Calculated properties

We ran r2SCAN on hexagonal ordered Mo$_{0.5}$W$_{0.5}$Co$_{3}$ (P$\bar{6}$m2) and found that its magnetic moment per atom is 0.45 μB per atom.